Computed values

Zr2Pd9Zn (space group P4/mmm), substitutional Sc impurity at the Zr site (Sc_Zr), 1/4 substitution / r2SCAN meta-GGA / N(E) within ~0.4 eV of E_F 0.525 states/eV per atom
Zr4NbCN4 (space group Cm) / r2SCAN meta-GGA / N(E) within ~0.4 eV of E_F 0.344 states/eV per atom
B2 NiMn (space group Pm-3m), Cu substituting for Mn, 1 in 16 / r2SCAN meta-GGA / N(E) within ~0.4 eV of E_F 0.436 states/eV per atom / spin polarization ratio near the Fermi energy -28.03 % / total spin magnetic moment of the cell 71.6 μ_B / highest spin magnetic moment among all atomic sites 3.826 μ_B
La2Ir4AsP3 (space group P-4m2), neutral Ir interstitial, 30-atom cell / r2SCAN meta-GGA / N(E) within ~0.4 eV of E_F 0.386 states/eV per atom